[DFT (PBEsol)] silver chloride (AgCl), freestanding sheet: EA = 4.91 eV
[r²SCAN+D3(BJ)] In2TeSe, sheet (remark: doubtful): EA = 4.01 eV